Simulation summary

Q: What does transition-state theory with Eckart tunneling on ωB97M-V//ωB97X-D3(BJ) give for the gas-phase ligand exchange Mo((CH3)3CN)2(N(CH3)2)2 + SiH2Cl2 → Mo((CH3)3CN)2(N(CH3)2)Cl + SiH2ClN(CH3)2 (remark: not checked against measurements; overstated, as the saddle lies below the reactants)?
A: The log10 of the reaction probability per collision (100 °C, high-pressure limit) is -8.2, the log10 of the reaction probability per collision (200 °C, high-pressure limit) is -8.2, the log10 of the reaction probability per collision (300 °C, high-pressure limit) is -8.2 and the log10 of the reaction probability per collision (400 °C, high-pressure limit) is -8.1.